{"compound": "4H-silicon carbide", "space_group": "P6₃mc", "system": "chlorine at the carbon position neighboring gallium at the silicon position (Cl_C–Ga_Si), 4H polytype, charge -1, spin 1/2, on the hexagonal site of C and the hexagonal site of Si, about C1 symmetry, nucleus: C with 4 Si at 1.83 to 1.89 Å, 1.83 Å from the atom with the most spin", "method": "r2SCAN on HSE06 geometries", "remark": "in a test radical the isotropic part was over 25% off the all-electron value", "isotropic ¹³C hyperfine coupling a [MHz]": 26.3, "axial ¹³C hyperfine coupling b (A∥ = a + 2b) [MHz]": 2.98}